First-principles data

## wurtzite-derived Zn₂SbN₃, neutral vacant nitrogen site
r2SCAN with the RPA's correction results
RPA-corrected E_f(VX) for the most electronegative element X: 0.16 eV